Formula, System, Theory, Remark, Electron affinity [eV]
NbInS4, two-dimensional crystal, HSEsol, -, 5.97
Sb2SeTe2, "two-dimensional crystal, under an in-plane biaxial strain of +1.5%", DFT (LDA), doubtful, 5.07
GeS, sheet, HSE06@PBE, -, 3.08
SnCdSSe, "sheet, +1.6% biaxial strain in its plane", SCAN, doubtful, 3.52
PTeAsSe2, "two-dimensional crystal, uniaxially strained in-plane by +1.5%, normal to a shortest lattice vector", PW91, doubtful, 4.41
Al2ZnS4, two-dimensional crystal, DFT-PBE, -, 3.44
BP, two-dimensional crystal, RPBE, -, 4.13
Hf2SSe2Te, two-dimensional crystal, HSEsol, "doubtful: the step to a band edge, which was taken from another method's bands, may not hold here", 4.96
Ge4SSeTe2, two-dimensional crystal, rev-vdW-DF2, -, 3.86
Ga2SeS, "two-dimensional crystal, under an in-plane biaxial strain of -1%", RPBE, doubtful, 3.83
ZrHf3SSe7, two-dimensional crystal, DFT-PBE, -, 5.14
MoWO6, "two-dimensional crystal, under an in-plane biaxial strain of -1%", DFT (r2SCAN), doubtful, 8.71
Sb2Se2Te, two-dimensional crystal, DFT-PBEsol, doubtful, 4.79
Mg2GeBr6, two-dimensional crystal, PW91, -, 3.49
GaS, "sheet, -0.75% uniaxial strain in its plane, at right angles to a shortest lattice vector", DFT-PBE, -, 3.59
HfSnSe4, sheet, hybrid DFT (HSE06), "doubtful: the step to a band edge, which was taken from another method's bands, may not hold here", 6.13
SnSSe, "two-dimensional crystal, uniaxially strained in-plane by +1.5%, normal to a shortest lattice vector", MS2, -, 5.29
Mo2SeTe3, two-dimensional crystal, hybrid DFT (HSE06), doubtful, 3.83
MoO3, "two-dimensional crystal, under an in-plane biaxial strain of +1.6%", TPSS, -, 6.45
MoWTe4, "sheet, +1.5% biaxial strain in its plane", HSE06@PBE, -, 3.36
WSeTe, "two-dimensional crystal, under an in-plane biaxial strain of +1%", DFT-PBE, doubtful, 4.07
As2Te3, "two-dimensional crystal, under an in-plane biaxial strain of +0.8%", r2SCAN+D3(BJ), -, 4.18
V2Sn3O8, "two-dimensional crystal, under an in-plane biaxial strain of +2.4%", HSEsol, -, 3.20
TiSSe, "two-dimensional crystal, at the lattice parameters of SnSSe", hybrid DFT (HSE06), doubtful, 5.31
BN, sheet, DFT (LDA), -, 1.48
As2Sb2SeS3Te2, two-dimensional crystal, DFT-PBE, doubtful, 4.88
BiSb3Se2Te4, "two-dimensional crystal, uniaxially strained in-plane by +1.6%, normal to a shortest lattice vector", DFT-PBE, -, 4.41
BiSbI6, two-dimensional crystal, DFT (r2SCAN), -, 3.77
In2SeS, "two-dimensional crystal, uniaxially strained in-plane by +4%, normal to a shortest lattice vector", DFT (r2SCAN), -, 4.52
GaTe, "two-dimensional crystal, under an in-plane biaxial strain of +3%", DFT-PBEsol, -, 4.03
AlBP2, sheet, HSE06@PBE, -, 3.29
W2Te3S, sheet, hybrid DFT (HSE06), doubtful, 3.64